{"compound": "CHCHCHCHC* + O* -> CCHCHCHC* + OH* on Ir (111)", "method": "r2SCAN+rVV10//rev-vdW-DF2", "remark": "the same calculation in rev-vdW-DF2 missed its lab check; a much lower path may exist", "barrier height from the separately adsorbed reactants [eV]": 1.63}
{"compound": "amorphous InGaZnO4 generated with a cooling rate of 3 K/ps", "system": "O atom (bonded to 1 In and 2 Ga at 1.83 to 2.23 Å), defect-free, melt-quenched sample 2", "method": "r2SCAN with semicore states", "remark": "such values missed their lab check; a learned potential made the glass", "electric quadrupole coupling constant C_Q of the O-17 nucleus [MHz]": 4.32}
{"compound": "aqueous cleavage of the Si-O bond of Si(OSi(OH)3)2F-OSi(OH)3 (a cluster model of SiO2) by H3PO4", "system": "3 extra explicit H2O, [etchant] = 1 M, associative pathway", "method": "ωB97M-V/SMD//B3LYP-D4", "remark": "this method missed its lab check", "reactant-complex free energy at 25 °C, referenced to the free reactants [kJ/mol]": 0.1, "free energy of the Si–O bond-forming transition state TS1 relative to the isolated reactants at 25 °C [kJ/mol]": 46.0, "ΔG(INT) vs. separated reactants (adduct, 25 °C) [kJ/mol]": 43.4, "relative Gibbs energy of TS2 (Si-O cleavage and H transfer, 25 °C, separated reactants = 0) [kJ/mol]": 72.8, "product-complex free energy at 25 °C, referenced to the free reactants [kJ/mol]": 26.1}
{"compound": "polar orthorhombic (Pca21) Hf0.75Zr0.25O2 with Sr on 3.12% of the cation sites and compensating vacancies on 1.56% of the O sites", "system": "stress-free, one quasi-random Hf23Zr8SrO63 cell", "method": "DFT-PBEsol", "mean static dielectric constant at fixed strain": 23.3, "static dielectric constant along the long a axis at fixed strain": 20.8, "ε_22(0), electronic plus ionic, at fixed strain": 25.0, "static dielectric constant parallel to the polarization axis c at constant strain": 24.2}
{"compound": "originally bare rutile-type TiO2(110) slab with 1.7 O nm⁻² removed and 2 F added in place of each", "system": "removal of one surface atom as TiF4(g), 1.15 nm² slab cell", "method": "rev-vdW-DF2//r2SCAN+rVV10", "remark": "not checked against measurements; a rebuilt layer, which a real surface needn't reach; an upper bound; sensitive to the slab's thickness", "ΔE_rem (minimum over sites found, any ligands supplied by the surface) [eV]": 5.45}
{"compound": "lead-doped TiO2 anatase (1 Pb in place of titanium and 1 vacant oxygen site in 8 formula units)", "system": "lowest-energy configuration found, zero stress, space group Cm, ideal anatase axes with a ≤ b", "method": "r2SCAN+rVV10", "remark": "not checked against measurements; the anatase cell is partly reconstructed; an anion lies between two sites, so this means little; includes local shifts around the defects", "site-averaged Ti polar displacement δ_a [Å]": 0.000, "mean Ti polar displacement ⟨u_b⟩ [Å]": 0.139, "mean Ti polar displacement along the c axis [Å]": 0.144}
{"compound": "wz-Al0.67Sc0.33N with a cation-site B concentration of 12.5%", "system": "zero external stress, random alloy modelled by one Al26Sc16B6N48 SQS, no domain walls", "method": "DFT-HSE06", "remark": "not checked against measurements", "piezoelectric coefficient e33 [C/m2]": 2.32, "piezoelectric coefficient e31 [C/m2]": -0.73, "piezoelectric coefficient e15 [C/m2]": -0.23, "e31,f [C/m2]": -2.32}
{"compound": "cubic yttrium oxide", "system": "oxygen-site vacancy paired with an oxygen-site vacancy, charge +1, spin 1/2, about C2 symmetry, nucleus: Y with 5 O at 2.21 to 2.29 Å, 4.15 Å from the atom with the most spin, mean of 2 alike", "method": "DD-PBE0 on HSE06 geometries", "net spin within the atom's Voronoi cell [electrons]": 0.080}
{"compound": "H/Si(100)-(2×1) at one H per dimer atom", "system": "reaction PCl3 → PCl2* + Cl* (opening one of the surface's Si-Si bonds), in-plane cell area 1.18 nm²", "method": "rev-vdW-DF2//r2SCAN+rVV10", "remark": "not checked against measurements", "energy change from isolated reactants to adsorbed products, surface annealed [eV]": -0.89}
{"compound": "NiAl", "space_group": "Pm-3m", "system": "randomly placed interstitial C atoms, 2.8 per 100 lattice sites, begun on the site that a DFT search chose", "method": "DFT-PBEsol", "remark": "the interstitials may not be on their most stable site; many interstitials left their starting site", "closest C···C contact [Å]": 2.71, "closest C···Al contact [Å]": 1.87, "closest C···Ni contact [Å]": 1.82, "closest Al···Al contact [Å]": 2.54, "closest Al···Ni contact [Å]": 2.29, "closest Ni···Ni contact [Å]": 2.52}
{"compound": "a-InGaO (In:Ga = 1:5)", "system": "Ga atom (neighbours O at 1.84, 1.84, 1.86 and 1.89 Å; nearest metal Ga at 2.92 Å; 4.32 Å from the defect) at an O vacancy (charge +1; the missing O was bonded to 1 In and 2 Ga; nearest metals Ga at 1.8 Å, In at 2.0 Å, Ga at 2.5 Å, Ga at 3.4 Å and Ga at 3.5 Å)", "method": "HSE06 on r2SCAN geometries", "remark": "not checked against measurements; a learned potential made the glass; this method's Ga and In couplings were 30 to 70% too small in two measured radicals; the isotropic part lacks core polarization", "isotropic average Tr(A)/3 of the ⁶⁹Ga hyperfine tensor [MHz]": 99.0, "⁶⁹Ga hyperfine tensor eigenvalue closest to zero [MHz]": 95.0, "⁶⁹Ga hyperfine principal value (intermediate in magnitude) [MHz]": 95.0, "⁶⁹Ga hyperfine coupling A_zz (largest-magnitude principal value) [MHz]": 105}
{"compound": "clean cobalt (0001) surface", "system": "ordered monolayer of the phosphonic acid C11H23O3P (R-PO(OH)2 → RPO3H* + ½ H2, R = undec-10-enyl), Γ = 3.17 molecules nm⁻², 1/cell", "method": "rev-vdW-DF2", "number of gauche defects in the tails [per cell]": 0, "average number of molecule–surface bonds [per molecule]": 2, "average O–Co bond length (molecule–surface) [Å]": 1.99}
{"compound": "Ga(iPr)3 adsorbed on α-cristobalite SiO2(101) with 4.9 single silanols per nm²", "system": "molecular adsorption, coverage 0.61 nm⁻²", "method": "ωB97M-V//r2SCAN+rVV10", "remark": "the same calculation in r2SCAN+rVV10 missed its lab check", "ΔE_ads (negative means binding) [eV]": -1.10}
{"compound": "amorphous In-Ga-Zn oxide (In:Ga:Zn = 4:2:3)", "system": "O atom (bonded to 2 In and 1 Ga; 2.89 Å from the defect) at an O vacancy (charge +2; the missing O was bonded to 3 In; nearest metals In at 2.3 Å, In at 2.4 Å, In at 2.7 Å, Ga at 3.0 Å and Zn at 3.1 Å)", "method": "LAK on r2SCAN geometries", "remark": "such values missed their lab check; a learned potential made the glass; includes a lasting rearrangement of the glass", "electric quadrupole coupling constant C_Q of the O-17 nucleus [MHz]": 5.96}
{"compound": "reaction AlH(CH3)2Cl* + Rh(CO)2* → Rh(CH3)(CO)2* + AlH(CH3)Cl* on the Al/Rh-terminated RhAl(110) surface", "method": "harmonic transition-state theory on rev-vdW-DF2", "remark": "this method missed its lab check on barriers; the barrier may be far too high, as the path may not begin at the reactant's lowest pose", "log10 of the reverse reaction rate per site in s⁻¹ at unit coverages and 300 °C": 3.0}
{"compound": "monoclinic Hf0.5Zr0.5O2, space group P21/c, doped with scandium (6.25% of cation sites) and containing 1.56% compensating oxygen vacancies", "system": "polar-phase (001) in-plane lattice, ε_∥ = +2%, this phase in its lowest-energy epitaxial orientation, single quasirandom Hf15Zr15Sc2O63 supercell", "method": "HSE06 on r2SCAN+rVV10 geometries", "remark": "not checked against measurements", "total energy difference with respect to the Pca2_1 ferroelectric film [meV per formula unit]": -96.6}
{"compound": "monoclinic (P21/c) ZrO2 with Y on 6.25% of the cation sites and compensating vacancies on 1.56% of the O sites", "system": "clamped to the polar phase's (001) plane at -3% biaxial strain, in its own lowest orientation, one quasi-random Zr30Y2O63 cell", "method": "DFT (LDA)", "remark": "not checked against measurements", "total energy difference with respect to the Pca2_1 ferroelectric film [meV per formula unit]": -8.0}
{"compound": "Al,F-codoped polar orthorhombic ZrO2 (Pca2₁) with Al on 3.12% of cation sites and F on 1.56% of anion sites", "system": "0 GPa, Zr31AlO63F quasirandom supercell, single configuration, single domain, 1-axis on the long axis, 3-axis on the polarization vector as defined from cubic fluorite", "method": "r2SCAN+rVV10", "remark": "not checked against measurements", "stiffness coefficient C11 [GPa]": 352, "stiffness coefficient C22 [GPa]": 381, "stiffness coefficient C33 [GPa]": 375, "stiffness coefficient C23 [GPa]": 126, "stiffness coefficient C13 [GPa]": 103, "stiffness coefficient C12 [GPa]": 135}
{"compound": "pristine RuAl(110)", "system": "F atom (in CF; bonded to C) of reacted CF2 (split into CF (on Ru) and F (on Al)), at a coverage of 1.00/nm²", "method": "PBEsol ΔSCF on r2SCAN+rVV10 geometries", "remark": "not checked against measurements; other products may be lower", "ΔBE(F 1s) vs. F bonded to C in CF2(g) (adsorbate-free surface work function Φ added) [eV]": -4.78}
{"compound": "aqueous conversion of [Cu(C2H5O7P2)(H2O)4]⁻ (distorted square pyramidal, doublet, ligand bound by 1 phosphoryl O, protonated at alcohol O and phosphoryl O) to [Cu(C2H5O7P2)(H2O)3]⁻ (trigonal bipyramidal, doublet, ligand bound by 2 phosphoryl O, protonated at alcohol O and phosphoryl O)", "system": "balanced by liquid water; ligand, in any protonation state: 1-hydroxyethane-1,1-diphosphonate", "method": "LC-ωPBE-D3(BJ)/SMD//B3LYP-D4 with no outer waters", "remark": "not checked against measurements", "change in standard Gibbs free energy at 25 °C [kJ/mol]": -16.8}
{"compound": "interstitial O in a stack of amorphous Al2O3 between W(110) electrodes", "system": "1.5 Å from the electrode's outer plane at interface 2, 8.8×10¹³ per cm²", "method": "DFT-PBEsol", "remark": "one site in one model; not checked against measurements", "E_f at the electrode's E_F (O2 molecule reference) [eV]": -4.31}
{"compound": "C5H2F6O2 dissolved in water", "system": "singlet, closed by a hydrogen bond from an acidic OH to another of its oxygens, protonated at carbonyl O; ligand, in any protonation state: hexafluoroacetylacetonate", "method": "ωB97M-V/SMD//B3LYP-D4 with no outer waters", "IAO partial charge of the most negatively charged donor atom [e]": -0.49, "IAO charge on the most positive H [e]": 0.419}
{"compound": "splitting of surface-bound CH2NCH into surface-bound CH2NC and one hydrogen adatom on the (001) face of beta-Mo2N terminated by molybdenum and nitrogen", "method": "harmonic transition-state theory on rev-vdW-DF2", "remark": "this method missed its lab check on barriers; the program warned about an electronic state", "log10(k_f/s⁻¹) at 200 °C": 8.1, "log10(k_f/s⁻¹) at 300 °C": 9.0, "log10(k_f/s⁻¹) at 400 °C": 9.6, "log10 of the reverse reaction rate per site in s⁻¹ at unit coverages and 300 °C": 8.6}
{"compound": "one Ag atom on substrate-free graphene with a hexagonal six-atom vacancy whose 6 undercoordinated edge atoms are exchanged for O", "system": "at its landing site", "method": "r2SCAN+rVV10", "remark": "this method missed its lab check", "absolute out-of-plane displacement from the sheet mid-plane [Å]": 1.43}
{"compound": "trinickel silicide", "space_group": "Pm-3m, #221", "system": "silicon-on-nickel antisite defect", "method": "r2SCAN + dilute-defect thermodynamics", "remark": "not checked against measurements; uses lower magnetic states in which it wasn't relaxed", "effective defect formation energy E_f,eff from the local Arrhenius slope of concentration at 300 °C, stoichiometric compound [eV]": 0.99, "E_f^eff (300 °C, 0.2 at.% excess Ni) [eV]": 1.99, "E_f^eff (300 °C, 0.2 at.% excess Si) [eV]": 0.00}
{"compound": "S(ads) on bare Mo(110), atomic adsorption", "system": "surface coverage 0.89 /nm²", "method": "rev-vdW-DF2", "remark": "the same calculation in r2SCAN+rVV10 missed its lab check", "ΔE_ads (negative means binding) [eV]": -6.30}
{"compound": "reaction [Sn(NH3)(H2O)5]²⁺ + NH3 ⇌ [Sn(NH3)2(H2O)2]²⁺ + 3 H2O in aqueous solution", "method": "LC-ωPBE-D3(BJ)/SMD//B3LYP-D4 with no outer waters", "remark": "the same calculation in ωB97M-V/SMD missed its lab check; the method's mean absolute error on like measurements is 8.8 log units", "log₁₀ K_bind (25 °C)": 9.3}
{"compound": "B2H6 on a free-standing MoS2 monolayer", "system": "molecular adsorption, coverage 0.72 nm⁻²", "method": "r2SCAN+rVV10", "remark": "not checked against measurements", "ΔE_ads (negative means binding) [eV]": -0.21}
{"compound": "gaseous Si(OH)2(OMe)2", "system": "name: dihydroxydimethoxysilane", "method": "ωB97M-V//ωB97X-D3(BJ)", "remark": "not checked against measurements", "vertical ionization energy [eV]": 10.69, "adiabatic ionization potential [eV]": 9.78}
{"compound": "wurtzite-type GaN with magnesium substituted on 25% and tantalum on 12.5% of the cation sites", "system": "no applied stress, one SQS realization with cell contents Ga30Mg12Ta6N48", "method": "r2SCAN+rVV10", "effective CN of N": 3.9, "mean bond length around N [Å]": 1.973}
{"compound": "SiH3Cl* → SiH3* + Cl* on the Si-terminated Mo3Si(110) surface", "method": "harmonic transition-state theory on RPBE//rev-vdW-DF2", "log10(k_f/s⁻¹) at 200 °C": 9.6, "log10(k_f/s⁻¹) at 300 °C": 10.2, "log10(k_f/s⁻¹) at 400 °C": 10.5, "log10 of the reverse reaction rate per site in s⁻¹ at unit coverages and 300 °C": 11.7, "reactive sticking coefficient at 300 °C (log10)": -0.1}
{"compound": "aqueous SiF3-OSiH3 + H2PO4⁻ reaction (Si–O cleavage, SiO2 cluster model)", "system": "3 extra explicit H2O, [etchant] = 1 M, associative pathway", "method": "LC-ωPBE-D3(BJ)/SMD//B3LYP-D4", "remark": "this method missed its lab check", "effective activation Gibbs energy at 25 °C (maximum rise above the lowest preceding minimum, reactants included) [kJ/mol]": 30.7, "lg(k/s⁻¹) per bond from Eyring theory at 25 °C and c(etchant) = 1 mol/L": 7.4}